At the rev-vdW-DF2 level, the C2H6/TiSi(210) adsorption system (Si-terminated surface, crystal axes chosen so that b < c < a) shows a maximum C-H bond length within the adsorbate of 1.12 Å and a C-C bond length of the adsorbed species of 1.52 Å.
At the rev-vdW-DF2 level, Mo(CH3NCH2)(N(CH3)2)3 adsorbed on Si-terminated Mo5Si3(110) shows a maximum C-H bond length within the adsorbate of 1.17 Å, a maximum Mo-N bond length within the adsorbate of 2.46 Å and a maximum C-N bond length within the adsorbate of 1.48 Å.
According to rev-vdW-DF2, adsorbed CH3CH2OH on Cu(111) has a maximum C-H bond length within the adsorbate of 1.11 Å, a C-C bond length of the adsorbed species of 1.51 Å, a carbon–oxygen bond length in the adsorbate of 1.46 Å and an oxygen–hydrogen bond length in the adsorbate of 0.98 Å.